DFT results

A Cl atom (bonded to Ga of the surface) of reacted SiHCl3 (split into Cl2HSi (on Ga and N) and Cl (on Ga)) on clean GaN(10-10) (surface concentration Γ = 1.01 nm⁻²) was studied in r²SCAN+rVV10 (remark: other products may be lower), where its adsorbate–substrate bond distance d(Cl–Ga) equals 2.19 Å and its height h above the top non-H atom of the adsorbate-free slab equals 2.1 Å.